{"compound": "W vacancy near the interface of h-BN on single-layer WSe2", "system": "3.2 Å inside the 1L-WSe2 from interface 2, site with 6 bonds to Se", "method": "HSE06+D3(BJ)", "remark": "one site in one model; the carrier is trapped on other atoms nearby", "spin-only total magnetic moment of the supercell, charge state -1 [Bohr magnetons]": 1, "nearest Se–Se spacing across the vacancy for q = -1 [Å]": 3.24, "highest Hirshfeld atomic spin density, on W, q = -1 [Bohr magnetons]": 0.27}